{"formula": "InSn", "sg": "P4/mmm", "xc": "PBE+D3(BJ)", "average volume per atom [A^3/atom]": 27.0}